First-principles data

r2SCAN ΔSCF on r2SCAN+rVV10 geometries run on bare Rh(111), F atom (bonded to S, and to Rh of the surface; one of 2 alike) of intact adsorbed SF4, coverage 1.01 per nm² (remark: not checked against measurements) finished: core-level F 1s binding-energy shift (relative to F bonded to S in gaseous SF4, F-S 1.66 Å, after adding the adsorbate-free surface's work function) = -3.72 eV, initial-state part of the F 1s shift (relative to F bonded to S in gaseous SF4, F-S 1.66 Å, after adding the adsorbate-free surface's work function) = -0.04 eV, final-state (screening) part of the F 1s shift (relative to F bonded to S in gaseous SF4, F-S 1.66 Å, after adding the adsorbate-free surface's work function) = -3.68 eV
RPBE run on Mn substituting for Ni at the Si-terminated NiSi2(111)/Ti-terminated TiN(111) coincidence interface, A = 0.88 nm² per solute, coincidence lattice of 7:12 surface meshes, azimuthal rotation 10.9°, TiN strained by -2.8% and -2.8% (remark: not checked against measurements; an idealized interface, with no sites tried inside the TiN) finished: segregation energy from a substitutional site in bulk NiSi2 (negative if bound) (most stable site) = 0.29 eV
r²SCAN run on cubic platinum in #225, Cr on Pt's site at the coherent twin boundary on (111) (remark: this method missed its lab check) finished: change in the fault energy per 1% of sites (estimated for a dilute random solution) = -1.3 mJ/m²
TASK on r2SCAN geometries run on Ti-doped Zn2SnO4 (P4122), 25% Ti_Sn, 3.1×10²¹ cm⁻³, periodic neutral impurities, r2SCAN lattice of the undoped host, spin-orbit coupling neglected (remark: not checked against measurements) finished: number of free carriers per dopant in the host's bands = 0.00
DD-PBE0 on HSE06 geometries run on zinc-blende GaAs in F-43m, Se on As's site next to a vacancy of Ga, charge 0, spin 1, about Cs symmetry, nucleus: Ga with 4 As at 2.46 to 2.48 Å, 4.52 Å from the atom with the most spin, mean of 2 alike (remark: the ground state is unsure) finished: net spin on the atom (in its Voronoi cell) = 0.031 electrons
r2SCAN on HSE06 geometries run on hafnium zirconate in #7, aluminum substituting for hafnium paired with fluorine substituting for oxygen, polar orthorhombic phase, Hf and Zr in alternate (001) planes, charge -1, spin 1/2, on the O site with 2 Hf and 1 Zr at a mean 2.11 Å, about C1 symmetry, nucleus: Zr with 6 O at 2.05 to 2.25 Å and 1 F at 2.56 Å, with the most spin (remark: hardly checked against measurements for such a metal; much of the isotropic part may be the PAW potential's error; the isotropic part is numerically unsure by about 3 MHz; the orbital term is left out, and may be large; the isotropic part lacks core polarization; in a test radical the isotropic part was over 25% off the all-electron value) finished: isotropic ⁹¹Zr hyperfine coupling a = 35.9 MHz
harmonic transition-state theory on optB88-vdW//rev-vdW-DF2 run on reaction MoH2Cp2* → MoH2(cyclo[CCHCHCHCH])(Cp)* + H* on Mo(321) precovered with 6.6 CO per nm², in-plane cell area 1.67 nm² (remark: the same calculation in rev-vdW-DF2 missed its lab check on clean surfaces' barriers; the barrier may be too low, as DFT didn't follow the whole path; DFT didn't follow the whole path; may be too fast, as any rise to the separated fragments isn't counted) finished: log10 of the reaction probability per collision from the gas (300 °C, if the layer doesn't block it) = 0.0
TASK on r2SCAN+rVV10 geometries run on Sb-doped 2H-MoS2 (P63/mmc) with 2.08% of S sites substituted (7.7×10²⁰ cm⁻³), layered bulk, neutral dopants in a periodic supercell, undoped r2SCAN+rVV10 lattice parameters, without SOC (remark: the same calculation in HSE06 missed its lab check) finished: optical effective mass of the holes = 0.962 m_e, unscreened plasma energy = 1.05 eV
RPBE//rev-vdW-DF2 run on NH2NH on the (0001) surface of ruthenium precovered with 5.9 CH3 species per nm², in-plane cell area 1.02 nm² (remark: the same calculation in rev-vdW-DF2 missed its lab check on clean surfaces) finished: formation energy (against NH3(g) and H2(g)) = 1.61 eV, change in adsorption energy from the clean surface (positive if weaker) = 0.52 eV
HSE06 (relaxed in HSE06) run on interstitial O2 molecule in a-GaZnO with Ga:Zn = 2:1 (remark: a learned potential made the glass; not checked against measurements, and a related check on crystals missed) finished: standard deviation over sites beside voids of the effective correlation energy U = 0.45 eV
r2SCAN+rVV10 run on α-quartz SiO2(10-10) with 7.6 × 10¹⁴ vicinal silanols cm⁻², etch step (*O)2SiF2 + Cl2(g) → (*O)SiClF2 + *OCl (Cl2 breaking the Si-O back bond; once the site has reacted with 1 HF), simulation cell of 1.31 nm² finished: zero-point correction to the activation barrier (from the adsorbed state) = -0.03 eV, zero-point correction to the transition-state energy (relative to the separated reactants) = 0.00 eV, zero-point correction to the adsorption energy before reaction = 0.02 eV, zero-point correction to the reaction energy (from the separated reactants to the product) = 0.01 eV
G0W0@ωB97X-D3(BJ)//ωB97X-D3(BJ) run on gaseous SnMeF3, name: trifluoro(methyl)tin (remark: not checked against measurements) finished: binding energy of occupied level 8 (counted from the highest, with levels of like energy grouped) = 35.9 eV